rev-vdW-DF2 gives the band of the symmetric C-H stretch of CH2 bonded to two C (mixed with the symmetric C-H stretch of CH3 bonded to C; one mode per cell) at the reacting site after the step O-H* + Si(nPr)Cl3 → O-Si(nPr)Cl2* + HCl on α-cristobalite SiO$_{2}$(101) with a single-silanol density of 4.9 nm⁻² (supercell cross-section 1.6 nm²) (remark: the product may have lower forms) a mean length of the stretching bonds of 1.105 Å.
HSE06 on r2SCAN geometries gives a Ga atom (bonded to 4 O; 3.61 Å from the defect) at an O vacancy holding one H (charge +1; as H on metal; the missing O was bonded to 2 In, 1 Ga and 1 Zn; nearest metals In at 2.1 Å, Zn at 2.2 Å, Ga at 2.2 Å, In at 2.8 Å and Ga at 3.3 Å) in amorphous InGaZnO$_{4}$ quenched at 3 K/ps (remark: such values missed their lab check; a learned potential made the glass; includes a lasting rearrangement of the glass) a quadrupole coupling C_Q of ⁷¹Ga of 22.2 MHz.
transition-state theory on ωB97M-V//r2SCAN+rVV10 gives the reaction C3H9OSi* + H* → C3H10OSi at a full inhibitor layer of (diethylamino)trimethylsilane (bound by SiMe3(NEt2) + H* → SiC3H9* + C4H11N; 2.5 per nm²) on non-crystalline HfO$_{2}$ with 6.7 surface OH groups per square nanometer (simulation cell cross-section 1.19 nm²) (remark: r2SCAN+rVV10 missed its lab check on layers' densities and losses; one patch of a glass that a learned potential made; the loss may only thin the layer) a log10 of the net rate per site in s⁻¹, ignoring competing reactions (150 °C) of -4.1, a log10 of the net rate per site in s⁻¹, ignoring competing reactions (250 °C) of 0.4, a log10 of the net rate per site in s⁻¹, ignoring competing reactions (350 °C) of 3.3 and a log10 of the net rate per site in s⁻¹, ignoring competing reactions (450 °C) of 5.0.